Calculated properties

## an extra H atom in amorphous Mo2C, mean over cells, without zero-point energy
RPBE on rescaled r2SCAN geometries results
remark: not checked against measurements; a learned potential made the glass
solution energy at the most stable site (per atom, from H2 gas): 0.02 eV

## amorphous In-Ga mixed oxide with a molar In-to-Ga ratio of 1:5, O atom (bonded to 1 In and 2 Ga; 3.72 Å from the defect) at an O vacancy (charge 0; the missing O was bonded to 3 Ga; nearest metals Ga at 1.4 Å, Ga at 1.5 Å, Ga at 2.3 Å, Ga at 2.7 Å and Ga at 3.4 Å)
r²SCAN results
remark: not checked against measurements; a learned potential made the glass; includes a lasting rearrangement of the glass; with the core hole its sign may differ
initial-state O 1s binding-energy shift (relative to its element's mean in the defect-free film): -0.38 eV
initial-state O 1s binding-energy shift (relative to the same atom without the defect): -0.03 eV

## Al–O bond scission of AlO* to Al* + O* over W(110)
r2SCAN+rVV10//rev-vdW-DF2 results
remark: the same calculation in rev-vdW-DF2 missed its lab check
activation barrier from the adsorbed reactant: 0.10 eV

## Mg+Nb co-substituted rocksalt GaN (cation-site fractions: 33.3% Mg, 16.7% Nb), fully relaxed Ga24Mg16Nb8N48 supercell, one special quasi-random structure
LDA results
remark: the same calculation in r2SCAN+rVV10 missed its lab check
energy relative to the wurtzite phase: 182.8 meV per formula unit

## amorphous In-Zn mixed oxide with a molar In-to-Zn ratio of 1:1, Zn atom (bonded to 4 O; to 5 O without the defect; 3.07 Å from the defect) at an O vacancy (charge +2; the missing O was bonded to 1 In and 3 Zn; nearest metals Zn at 1.9 Å, In at 2.1 Å, Zn at 2.2 Å, Zn at 3.1 Å and Zn at 3.2 Å)
HSE06 on r2SCAN geometries results
remark: such values missed their lab check; a learned potential made the glass
quadrupole coupling C_Q of ⁶⁷Zn: -38.0 MHz

## XeF2 on Ru(0001) with one hcp-hollow O per four surface Ru atoms in a (2×2) arrangement, coverage 0.99 per nm², reacted: split into Xe (on Ru) and 2 × F (on Ru), 2 Xe-F bonds opened
r2SCAN+rVV10 results
shortest bond from adsorbate Xe to surface Ru: 2.96 Å
shortest bond from adsorbate F to surface Ru: 1.93 Å

## self-trapped-hole peroxide state (q = +2) in a-In-Ga-Zn-O with In:Ga:Zn = 1:1:2, charge +2, as a peroxide ion, with O bonded to Ga at 1.95 Å, Zn at 2.15 Å, and O bonded to Ga at 1.98 Å, Zn at 2.16 Å
r²SCAN results
remark: a learned potential made the glass; the holes would rather be in the valence band
O-O bond length: 1.499 Å
highest harmonic wavenumber of the defect's atoms, with the host held: 842 cm-1
mean Bader charge of that O: -0.73 e

## HCO adsorbed on F-precovered Mo(110) with 10.7 F atoms per nm², slab area 1.12 × 10⁻¹⁴ cm² per cell
r2SCAN+rVV10//rev-vdW-DF2 results
remark: the same calculation in rev-vdW-DF2 missed its lab check on clean surfaces; the layer rearranges into a higher form than its reference, and a lower one may exist; the layer has a lower arrangement that the search missed
formation energy (against CH4(g), H2O(g) and H2(g)): 0.40 eV
change in adsorption energy from the clean surface (positive if weaker): 0.15 eV

## fluorinated wurtzite ZnO(10-10), with 11.9 F per nm², band of the antisymmetric Zn-F stretch of F bonded to two Zn (mixed with the antisymmetric Zn-O stretch of O bonded to four Zn; the lower in wavenumber of 2 such; 4 modes per cell), computational cell 1.3 nm² in area
r2SCAN+rVV10 results
remark: such values missed their lab check in r2SCAN+rVV10; less sure, as it couples to atoms that were held
harmonic wavenumber of the band's lowest mode: 327 cm-1
harmonic wavenumber of the band's highest mode: 345 cm-1

## Cu2O(100) with 5.6×10¹⁴ cm⁻² bridging OH (copper native oxide model), reaction O-H* + HfCp(NMe2)3 → O-Hf(C5H5)(NMe2)2* + HNMe2 (HfCp(NMe2)3 = (cyclopentadienyl)tris(dimethylamido)hafnium), 10 Pa gas pressure, 1.43 nm² cell
transition-state theory on HSE06-D3(BJ)//r2SCAN+rVV10 results
remark: r2SCAN+rVV10 missed its lab check on sticking probabilities
log10 of the net rate per site in s⁻¹, ignoring competing reactions (150 °C): 4.1
log10 of the net rate per site in s⁻¹, ignoring competing reactions (250 °C): 4.1
log10 of the net rate per site in s⁻¹, ignoring competing reactions (350 °C): 3.9
log10 of the net rate per site in s⁻¹, ignoring competing reactions (450 °C): 3.3

## isolated system of one neutral rubidium atom and one neutral lanthanum atom, lowest-energy state found, zero impact parameter, as a function of c.m. collision energy
scalar-relativistic PBE0 results
remark: not checked against measurements
distance of closest approach (at 1000 eV): 0.699 Å
distance of closest approach (at 3000 eV): 0.4951 Å

## bare Pt(111) slab, one impact of a neutral 14.3 eV Xe atom, configuration of maximum force on the projectile, approach at 45° from perpendicular, extrapolated incoming path passing two first-layer Pt atoms at 1.34 and 1.03 Å, target temperature 0 K
RPBE on r2SCAN geometries results
remark: not checked against measurements; one trajectory, not a mean
potential energy (relative to the slab at rest and the projectile far away): 6.85 eV